Computed values

Crystal, Case, Functional, Remark, Result
clean W(110) vs. a-Si₃N₄ bearing 4.3 NH₂/nm² and 4.3 NH/nm², "initial uptake of MoCl5 after the inhibitor 1-hexyne (100 Pa; a full layer wherever it stays), precursor partial pressure 10 Pa", transition-state theory on rev-vdW-DF2//r2SCAN+rVV10 (no better than guessing on published processes), "this method missed its lab check on sticking probabilities; first steps on ideal surfaces, not a film's selectivity; one patch of a glass that a learned potential made; the limits are for a further step that takes 1 s or no time; the slab has a lower form; this approach missed its lab check on selectivity; uptake on Si3N4 may be too high; uptake on W(110) is rough", lower limit of log10 of the uptake rate on W(110) over that on Si3N4 (250 °C) -21.1; lower limit of log10 of the uptake rate on W(110) over that on Si3N4 (400 °C) -19.9; lower limit of log10 of the uptake rate on W(110) over that on Si3N4 (550 °C) -19.5; upper limit of log10 of the uptake rate on W(110) over that on Si3N4 (250 °C) -14.7; upper limit of log10 of the uptake rate on W(110) over that on Si3N4 (400 °C) -12.1; upper limit of log10 of the uptake rate on W(110) over that on Si3N4 (550 °C) -10.0
pristine TiN(100), "tricarbonyl(trimethylenemethane)ruthenium adsorbed on a full inhibitor layer of 1,2,4-triazole (bound by triazole → C2H2N3* + ½ H2; 5.6 per nm²), less one molecule per cell,, 1.78 nm² surface unit cell, gas-phase pressure of 10 Pa", transition-state theory on rev-vdW-DF2//r2SCAN+rVV10, not checked against measurements; with estimated vibrations, "log10 of the equilibrium fractional coverage by the intact molecule, ignoring reactions (250 °C) -7.6"
amorphous Si₄₀O₄₀N₁₈C₁₀H₁₄ cell representing SiOCN with 11 at.% H, "reaction Si-O + NH3 → Si-NH2 + H-O of one molecule with one Si-O bond, for one representative 1.64 Å Si–O bond, attacked Si coordinated by 4 O, leaving O by 2 Si, Si–O–Si angle 114°", PBE0-D3(BJ) on r2SCAN+rVV10 geometries, not checked against measurements; the glass is a bond-switching model, energy of the molecule beside the bond before it reacts (relative to the free gas and the empty glass) -0.37 eV
gas-phase reaction SeBr2 → SeBr + Br, -, PBE0-D3(BJ), -, Se-Br distance to the leaving ligand in the reactant 2.300 Å; total Wiberg-Mayer bond order to the leaving ligand 0.99; relaxed force constant of the bond that breaks 219 N/m; Bader charge on the leaving ligand in the reactant -0.19 e; electronic dissociation energy to unrelaxed fragments 229 kJ/mol
SiH₂OH(a) → SiHOH(a) + H(a) on the Si-terminated (110) face of Mo₅Si₃, -, rev-vdW-DF2, this method missed its lab check, activation barrier from the adsorbed reactant 0.60 eV
"Si/Sn co-substituted Pca2₁ HfO₂ (Si on 3.12% of cation sites, Sn on 3.12% of cation sites)", "at zero stress, single quasirandom Hf₃₀SiSnO₆₄ supercell without domain walls, tensor axes: 1 long axis, 3 along P (P = 0 in fluorite)", r2SCAN+rVV10, -, clamped-ion piezoelectric constant e33 0.57 C/m²; internal-strain part of the piezoelectric constant e33 -2.31 C/m²; clamped-ion elastic constant C33 460 GPa
the reaction TaH3Cp2* → TaH3(Cp)* + (Cp)* on Si-terminated TaSi2(10-12), -, r2SCAN+rVV10//rev-vdW-DF2, the same calculation in rev-vdW-DF2 missed its lab check; it probably has a faster way to split; DFT didn't follow the whole path, activation barrier from the adsorbed reactant 0.94 eV; energy of the transition state relative to the gas-phase reactant -0.60 eV
short-circuited VN(111)/ZrO₂(001)/VN(111) capacitor with a polar Pca2_1 film and N-terminated electrodes, "thickness: 8 cation planes, electrodes: VN (B1) strained to the film, model: abrupt single-domain, P reference: cubic fluorite", spin-polarized r2SCAN+rVV10 on geometries relaxed without spin, the same calculation in HSE06 missed its lab check; the electrode is strained by up to 5.0%; an electrode reconstructed, electron barrier (interface that the polarization points away from) 2.10 eV; electron barrier (interface that the polarization points toward) 2.61 eV; hole barrier (interface that the polarization points away from) 2.35 eV; hole barrier (interface that the polarization points toward) 1.84 eV
bcc Mo(110)/N-terminated rocksalt TiN(111)/bcc Mo(110) heterostructure with a TiN thickness of 15 atomic planes, "layers bottom-up, 10:9:10 surface cells, max. strain 0.9%, close-packed directions parallel", r2SCAN, an idealized interface, interlayer spacing (between the TiN and the upper Mo) 1.24 Å; shortest N-Mo distance (between the TiN and the upper Mo) 2.08 Å; shortest Ti-Mo distance (between the TiN and the upper Mo) 2.91 Å
O at an interstitial site of the Σ5(310)[001] STGB in Al₃Sc (L12 structure), solute coverage 1.89 atoms/nm², LAK + Landauer transport, the same calculation in r2SCAN missed its lab check on pure metals' clean boundaries; may not be converged, specific resistance added to the clean boundary's 0.23 fΩ m²; specific resistance 2.04 fΩ m²; mean electron reflection probability 54.1 %; Landauer conductance per area 0.2649 ×10¹⁵ S/m²
Li/Zr co-substituted wurtzite GaN with cation-site fractions of 12.5% Li and 25% Zr, "σ = 0, monodomain, single SQS configuration, Ga₃₀Zr₁₂Li₆N₄₈", HSE06, not checked against measurements, elastic constant C11 254 GPa; elastic constant C12 118 GPa; elastic constant C13 104 GPa; elastic constant C33 162 GPa; elastic constant C44 77 GPa
Si(111) with one H on every top Si atom after H→F exchange of 2.6 per nm², "removal of one surface atom as SiF2(g), 1.15 nm² supercell", rev-vdW-DF2//r2SCAN+rVV10, not checked against measurements; an upper bound, "removal energy (at the easiest site found, with any ligands taken from the surface) 5.44 eV"